Computed values

formula  system  functional  remark  computed Γ-point bandgap (median, with band-tail states) [eV]
glassy MgAl$_{2}$O$_{4}$  over 5 cells of 105 atoms  PBE0-D3(BJ) on r²SCAN+rVV10 geometries  a learned potential made the glass  5.84